DFT results

At the r²SCAN on r²SCAN+rVV10 geometries level, a C atom (in C2H5O; bonded to 3 H and C) of reacted EtOH (split into C2H5O (on C) and H (on C)) on bare diamond(100), with symmetric dimers (2×1) (coverage 0.99 per nm²) (remark: other products may be lower) shows an initial-state Bader charge of C (no core hole) of 0.06 e, a Bader charge of C with the core hole (hole charge included) of -1.11 e and a screening electrons gained by the adsorbate with the core hole (Bader count, which overstates charge transfer) of 0.16.

At the r2SCAN meta-GGA level, Re_Si in 4H-SiC (4H, q = -1, Si site (4 × C at 1.89–1.90 Å)) shows a Bader charge of one C atom 2.0 Å from the defect center (lower value of the 2 types at that distance) of -2.47 e, a q_Bader(C) at 2.0 Å from the defect centre (mean of 3 atoms, higher-valued of 2 distinct sets there) of -2.36 e, a net Bader charge of one silicon atom located 3.0 Å from the centre of the defect of 2.73 e, a q_Bader(Si) averaged over 8 atoms 3.1 Å from the defect center of 2.72 e and a q_Bader(Si) averaged over 2 atoms 3.2 Å from the defect center of 2.73 e.

According to r²SCAN on r²SCAN+rVV10 geometries, a C atom (in C8H24N4Ta; bonded to 3 H and N; one of 8 alike) of the adsorbed product of the step Ge-H* + Ta(NMe2)5 → Ge-Ta(NMe2)4* + HNMe2 on (2×1)-reconstructed Ge(100) surface with each dimer atom capped by one H (coverage 0.78 × 10¹⁴ cm⁻²) (remark: the product may have lower forms) has an initial-state Bader charge of C (no core hole) of 0.46 e, a Bader charge of C with the core hole (hole charge included) of -0.73 e, a screening electrons gained by the adsorbate with the core hole (Bader count, which overstates charge transfer) of 0.15 and an initial-state ΔBE(C 1s) range across like atoms (max − min) of 0.53 eV.

According to r²SCAN on r²SCAN+rVV10 geometries, a C atom (bonded to 3 H and N; one of 8 alike) of intact adsorbed Sn(NMe2)4 on bare Cu(111) (coverage 0.67 per nm²) (remark: partly dissociated, with a bond stretched by over 18%; at best metastable, as a reacted form is lower; a charge-transfer final state, so the main line may lie higher) has a Bader charge of C with the core hole (hole charge included) of -0.76 e and a screening electrons gained by the adsorbate with the core hole (Bader count, which overstates charge transfer) of 0.61.